Simulation summary

| Crystal | Symmetry | Case | Functional | Remark | Result |
|---|---|---|---|---|---|
| NH₂ on GaAs(100) (2×2) with As dimers each bearing a single H | - | coverage 0.78 per nm², reacted: NH3 (with H from the surface, unbound) | rev-vdW-DF2//r2SCAN+rVV10 | not checked against measurements; other products may be lower | reactive adsorption energy from the gas (negative if exothermic) -2.18 eV |
| CoSi₂(001)/Pca2_1-HfO₂(001)/CoSi₂(001) junction in short circuit with Co termination of both electrodes | - | 8 cation planes in the film, lattice mismatch taken up by straining the CaF2-type CoSi₂, sharp-interface monodomain model, polarization relative to the cubic fluorite parent | RPBE on r2SCAN+rVV10 geometries | the same calculation in HSE06 missed its lab check; the electrode is strained by up to 5.6% | Φp (P pointing toward the interface) 1.40 eV |
| hydroxylated α-Al2O3(1-102), with 4.1 terminal OH and 4.1 bridging OH per nm² | - | surface O atom (bonded to H and Al, and to Si of the adsorbate; donating an H bond to Cl; 0.2 Å above the adsorbate-free surface's top heavy atom) beside reacted SiH2Cl2 (split into ClH2Si (on O) and Cl (on Al)), coverage 0.82 per nm² | r2SCAN+rVV10 | other products may be lower | oxygen–hydrogen bond length 1.04 Å; oxygen–aluminum bond length 1.93 Å; length of the O-Si bond to the adsorbed species 1.65 Å; H···Cl distance as donor D in D–H···Cl 1.77 Å |
| SiO₂ on Si₀.₇₅Ge₀.₂₅(110) pseudomorphic to Si | - | Si dangling bond (backed by three Si, a centre of the Pb family) (charge 0; spin moment 1 μB; 1.0 Å into the Si0.75Ge0.25 from the interface; nearest its centre are Si at 0.0 Å, Si at 2.3 Å and Si at 2.3 Å) in a stack | PBEsol on HSE06 geometries | atoms' shifts narrowly missed their lab check; one small model of the interface | defect-induced O 1s core-level binding energy shift (initial-state approximation, mean of 2 atoms at 4.0 Å from the defect centre) -0.01 eV; defect-induced O 1s core-level binding energy shift (initial-state approximation, mean of 2 atoms at 4.2 Å from the defect centre) -0.01 eV |
| the gas-phase ligand exchange IrH3F3 + SiH4 → IrH4F2 + SiH3F | - | - | PBE0-D3(BJ)//ωB97X-D3(BJ) | not checked against measurements; a species has a lower, rearranged form; strong spin-orbit coupling is left out; a species is a high-lying quartet, not what would really form | enthalpy change from reactants to products at 298 K -127.2 kJ/mol |
| amorphous gallium zinc oxide with an atomic Ga:Zn ratio of 1:1 | - | O atom (bonded to 1 Ga and 2 Zn at 1.82 to 1.92 Å), quenched, defect-free, sample ID 4 | r2SCAN with semicore states | such values missed their lab check; a learned potential made the glass | C_Q(¹⁷O) 5.01 MHz |
| polar o-HfO₂ co-doped on the cation sublattice with Mg (3.12%) and Nb (6.25%) | - | zero stress, one Hf₂₉Nb₂MgO₆₄ SQS supercell, coherent switching, oxygen moving across the cation planes, Pbcm pathway | HSE06 on r2SCAN+rVV10 geometries | - | calculated VBM–CBM gap (at the transition state) 4.7 eV |
| F-43m InSb host with tin incorporated at 3.12% of the antimony lattice positions (4.5×10²⁰ cm⁻³) | - | neutral dopants in a periodic supercell, lattice constants fixed at the undoped r2SCAN+rVV10 values, without SOC | TASK on r2SCAN geometries | not checked against measurements | energy difference between the valence band edge and the Fermi level (Ev − EF) 0.200 eV; height of the conduction-band minimum (CBM) above the Fermi energy 0.571 eV |
| Mg atom inserted into amorphous Ga₂O₃ | - | charge q = +2, average of all cells | DD-PBE0 on r2SCAN geometries | not checked against measurements; a learned potential made the glass; a lower path may be missing | overall barrier to travel 10 Å from the most stable position 2.88 eV |
| 4H-SiC | - | substitutional Re on the Si site, polytype 4H, Si h-site, defect charge +1, spin 2S = 2, no carrier-phonon scattering, N_def = 1×10²⁰ cm⁻³ | PBEsol (partly with r2SCAN force constants) + T-matrix and Boltzmann transport | the same calculation in r2SCAN missed its lab check on dopants that give free carriers; the defect's scattering is probably a little low; leaves out scattering by the defect's spin or reorientation; from a small supercell, whose images affect the defect strongly | average phonon-defect scattering rate at 2 THz due to force-constant changes only 0.11 ns⁻¹; average phonon-defect scattering rate at 3 THz due to force-constant changes only 0.59 ns⁻¹; average phonon-defect scattering rate at 4 THz due to force-constant changes only 1.9 ns⁻¹; average phonon-defect scattering rate at 6 THz due to force-constant changes only 14 ns⁻¹; average phonon-defect scattering rate at 8 THz due to force-constant changes only 88 ns⁻¹; average phonon-defect scattering rate at 12 THz due to force-constant changes only 51 ns⁻¹ |
| rearranged form of bare β-Si3N4(0001), after adsorbing 9.3 HF per nm² | - | removal of one surface atom as SiF4(g), 1.50 nm² cell | RPBE//r2SCAN+rVV10 | not checked against measurements; a rebuilt layer, which a real surface needn't reach; an upper bound | energy of removal at the most favourable site found, using surface ligands where any are needed 1.48 eV |
| hydroxylated monoclinic HfO2(001), with 7.6 bridging OH per nm² | - | reaction O-H* + O-Ta(NMe2)4* → (O)2Ta(NMe2)3* + HNMe2 (later ligand exchange; following O-H* + Ta(NMe2)5 → O-Ta(NMe2)4* + HNMe2; the grafted Ta is bonded to two O and one OH of the surface), 1.06 nm² cell | r2SCAN+rVV10 | this method missed its lab check on barriers; a higher saddle may lie on the way; other bonds change too; the path ends above the lowest product, and the step's own rise may be far lower | overall activation energy (maximum energy increase from any state to any later state, including desorption) 0.90 eV |
| alpha-quartz GeO₂ | - | substitutional Mg on the Ge site, charge +2, spin 2, about C1 symmetry, nucleus: O with 1 Ge at 1.82 Å and 1 Mg at 2.13 Å, 3.07 Å from the atom with the most spin, mean of 3 alike | DD-PBE0 on HSE06 geometries | a lower, rearranged state exists; the ground state is unsure | a_iso(¹⁷O) -14.4 MHz; anisotropic part b of the ¹⁷O hyperfine interaction (A∥ = a_iso + 2b) -34.3 MHz; e²qQ/h for ¹⁷O -14.9 MHz; spin density integrated over the atom's Voronoi cell 0.946 electrons |
| a Si dangling bond (backed by three O) with Al in place of the Si near the interface of SiO2 on the polar faces of 4H-SiC | - | 4.6 Å into the amorphous SiO2 from interface 1, the Si face, (0001), of 4H-SiC against SiO2 | HSE06 | one site in one model | total spin magnetization in charge state 0 0.00 Bohr magnetons; closest-neighbor bond length of the Al atom, to O, charge state 0 1.660 Å; net atomic charge on the Al atom from IAO population analysis, charge state 0 1.43 e |
| Ru | P63/mmc | Si-Si pair (Si on Ru's site), 96-site supercell, 4.33 Å apart, on lattice sites 4.27 Å apart, sharing 3 host neighbours | RPBE on rescaled r2SCAN geometries | the same calculation in r2SCAN missed its lab check on indium's pairs in Cu and Ag; the interaction reaches far, so further shells and periodic images may matter | binding energy Eb (positive values indicate an attractive interaction) -0.289 eV |
| Ta(110) surface, no adsorbates or surface termination groups | - | reaction WF5* → WF4* + F* (further dissociation; following WF6 → WF5* + F*; the grafted W is bonded to four Ta of the surface), 1.23 nm² simulation cell | RPBE//r2SCAN+rVV10 | not checked against measurements; its electronic state is in doubt; the starting surface has a lower form | activation barrier 0.52 eV |
| monolayer MoSe2 | - | etch step ClF3(g) → ClF2 (near the surface, with no covalent bond to it) + F (on 1 Se), where the ClF2 is held as an anion (ClF3 breaking its Cl-F bond), lateral cell size: 1.51 nm² | HSE06-D3(BJ)//r2SCAN+rVV10 | its k-points omit Γ, so the gap may be too wide | calculated thin-slab bandgap (before the etch step, surface states included) 2.01 eV; pre-reaction highest occupied energy level of the slab with respect to vacuum -5.75 eV; E_LUMO (slab, before reaction, vs. vacuum) -3.74 eV; calculated band gap of the thin slab at the transition state, including surface states 0.80 eV; calculated thin-slab band gap including surface states with the products adsorbed 1.64 eV |
| amorphous As2Se3 | - | one CH4 molecule, at one cell's lowest site, centred 2.72 Å from the nearest atom of the undisturbed glass, closest contact H to Se 3.02 Å | rev-vdW-DF2 on r2SCAN+rVV10 geometries | not checked against measurements; a learned potential made the glass | solution energy (relative to the free gas, negative if bound) -0.22 eV |
| amorphous In₂O₃ (a-In₂O₃) | - | O atom (of a hydroxyl; neighbours In at 2.11 Å (which has 6 O), In at 2.20 Å (6 O), In at 2.33 Å (6 O); H at 0.974 Å; 0.97 Å from the defect) at interstitial H (charge +1; as a hydroxyl; nearest metals In at 2.5 Å, In at 2.6 Å, In at 2.6 Å, In at 3.0 Å and In at 3.4 Å) | LAK on r2SCAN geometries | such values missed their lab check; a learned potential made the glass | C_Q(¹⁷O) -6.21 MHz; EFG asymmetry parameter η 0.30 |
| outward Cl diffusion at the Al-terminated (110) surface of γ-TiAl | - | indices of the four-atom cell, 1.5 Cl atoms/nm², from its most stable site up to 2.15 Å deep to that on the surface | r2SCAN+rVV10 on rescaled rev-vdW-DF2 geometries | not checked against measurements; the slab may have a lower magnetic state; metastable, as a structure with a displaced host atom lies lower; the saddle leads to a state with a displaced host atom | zero-point-exclusive overall barrier height 0.18 eV |
| amorphous InGaZnO₄ cooled from the melt at 270 K/ps | - | O atom (of a hydroxyl; neighbours In at 2.10 Å (which has 5 O), Zn at 2.14 Å (4 O), Zn at 2.23 Å (4 O); H at 0.975 Å; 0.97 Å from the defect) at interstitial H (charge +1; as a hydroxyl; nearest metals Zn at 2.3 Å, Zn at 2.6 Å, In at 2.7 Å, Ga at 2.7 Å and Zn at 2.7 Å) | LAK on r2SCAN geometries | such values missed their lab check; a learned potential made the glass | C_Q(¹⁷O) -6.19 MHz; EFG asymmetry parameter η 0.41 |
| bond-breaking step CH₃CH₂I* → C₂H₅* + iodine adatom on molybdenum (110) with a preadsorbed N(CH₃)₂ density of 4.5 nm⁻² | - | periodic surface cell of 1.12 square nanometres | harmonic transition-state theory on rev-vdW-DF2 | this method missed its lab check on clean surfaces' barriers; the program warned about an electronic state; the layer rearranges into a higher form than its reference, and a lower one may exist; the barrier may be too low, as DFT didn't follow the whole path | log10(kf/s⁻¹) at 200 °C 12.9; log10(kf/s⁻¹) at 300 °C 12.9; log10(kf/s⁻¹) at 400 °C 13.0 |
| NiSi₂ | No. 225 | hydrogen trapped by the silicon vacancy | PBEsol on rescaled r2SCAN geometries | not checked against measurements | base-10 logarithm of the number of vacancies per host atom needed to bind half of the hydrogen atoms at 100 °C -14.5; base-10 logarithm of the number of vacancies per host atom needed to bind half of the hydrogen atoms at 400 °C -8.6; base-10 logarithm of the number of vacancies per host atom needed to bind half of the hydrogen atoms at 800 °C -5.7 |
| diamond-cubic Ge | No. 227 | S–O defect pair (S_Ge–Oᵢ), at the measured lattice, charge +1, Cs symmetry, local vibrational mode: the 3rd highest of 3 | r²SCAN | the cell may be too small | mode frequency (harmonic) 315 cm-1; vibrational wavenumber in the harmonic approximation using a cell with 64 sites and a single k point 306 cm-1; harmonic wavenumber ω for the ³⁴S-labeled defect (³⁴S replacing its own ³²S) 308 cm-1 |
| bare TiN(100) | - | reaction W(CO)6 → W(CO)5* + CO* (dissociative adsorption), 1.16 nm² cell | rev-vdW-DF2//r2SCAN+rVV10 | not checked against measurements; its electronic state is in doubt | ΔE_ads before reaction (negative if bound) -1.13 eV; energy of the product relative to the separated reactants -1.87 eV |
| (OH + H)/Si₀.₅Ge₀.₅(100) (Si–OH and Ge–H on each dimer, alternate sides of the row) | - | F atom (in C4F6; bonded to C; F-C 1.39 Å; one of 3 alike) of reacted hexafluorobutadiene (inserted into a surface Ge-Si bond), adsorbed at a surface density of 0.82 × 10¹⁴ per cm² | r2SCAN ΔSCF on r2SCAN+rVV10 geometries | not checked against measurements; one random arrangement of the alloy; other products may be lower | F 1s CLS relative to gas-phase C₄F₆ (F bonded to C, averaged over 6 atoms) -3.16 eV; initial-state contribution to the F 1s core-level shift relative to F bonded to C in gaseous C₄F₆, a mean over 6 such atoms -0.99 eV; ΔBE_final(F 1s) vs. F bonded to C in gas-phase C₄F₆, averaged over 6 atoms of this kind -2.17 eV |
| Q³ α-cristobalite SiO₂(101) surface (4.9 SiOH nm⁻²) | - | band of the Si-O stretch of OH bonded to Si (mixed with the motion of the slab's own bonds; bend of OH bonded to Si; the higher in wavenumber of 2 such; 6 modes per cell) at the reacting site after the step Hf-O-H* + ZrCl4 → Hf-O-ZrCl3* + HCl (earlier: HfCl4 binds at O-H and loses Cl as HCl, then H2O replaces the grafted group's Cl with OH, releasing HCl (three times)), slab model with a cell area of 1.6 nm² | r2SCAN+rVV10 | such values missed their lab check in r2SCAN+rVV10; the product may have lower forms | minimum harmonic wavenumber among the band's modes 953 cm-1; ω_harm (highest mode of the band) 1002 cm-1; harmonic vibrational frequency for an electric field normal to the surface 974 cm-1; harmonic vibrational frequency (E ∥ surface) 969 cm-1 |
| the transition state of the gas-phase protolysis HfI4 + HBr → HfBrI3 + HI | - | singlet path | ωB97X-D3(BJ) | - | length of the forming H–I bond 1.85 Å; MBO(H···I) for the bond being formed 0.52 |
| amorphous indium zinc oxide with an atomic In:Zn ratio of 1:3 | - | Zn atom (bonded to 4 O; 3.64 Å from the defect) at an O vacancy with one H 3.7 Å away (charge -1; as H on metal; the missing O was bonded to 4 Zn; the metals nearest to the vacant site are Zn at 1.3 Å, Zn at 1.7 Å, Zn at 1.7 Å, Zn at 2.8 Å and In at 3.3 Å) | HSE06 on r2SCAN geometries | such values missed their lab check; a learned potential made the glass; it may ionize in a larger cell; metals trap two of the electrons, and in HSE06 such forms are almost never as stable as charge +1; includes a lasting rearrangement of the glass | ⁶⁷Zn NMR quadrupolar coupling parameter C_Q 28.7 MHz |
| bixbyite Y₂O₃ | - | N–N defect pair (N_O–N_O), charge -1, spin 1/2, about C2 symmetry, nucleus: N with 4 Y at 2.25 to 2.35 Å, part of the defect and with the most spin, mean of 2 alike | r2SCAN on HSE06 geometries | this charge is never the stable one | ¹⁴N quadrupole coupling constant e²qQ/h 3.53 MHz; spin density integrated over the atom's Voronoi cell 0.462 electrons |
| cubic BAs | F-43m | C on As's site next to Si on B's site, charge 0, C3v symmetry, local vibrational mode: the 6th highest of 9, mostly of atoms other than the defect's C and Si, in a phonon gap | r²SCAN | - | fraction of the mode's kinetic energy on a B atom 1.72 Å from the defect's C atom (largest fraction among 3 such atoms) 0.29; squared amplitude of the normalized mass-weighted eigenvector on a B atom 1.72 Å from the defect C, 2nd largest of 3 such values 0.29; squared amplitude of the normalised mass-weighted eigenvector on a B atom 1.72 Å from the defect C, 3rd largest of 3 such values 0.29 |
| amorphous indium zinc oxide with an atomic In:Zn ratio of 1:2 | - | Zn atom (bonded to 4 O; 3.97 Å from the defect) at an O vacancy holding one H (charge +1; as H on metal; the missing O was bonded to 2 In and 1 Zn; nearest metals Zn at 1.8 Å, In at 2.0 Å, In at 2.3 Å, In at 3.2 Å and Zn at 3.5 Å) | r²SCAN | such values missed their lab check; a learned potential made the glass | ⁶⁷Zn NMR quadrupolar coupling parameter C_Q 32.4 MHz; EFG asymmetry parameter η 0.38 |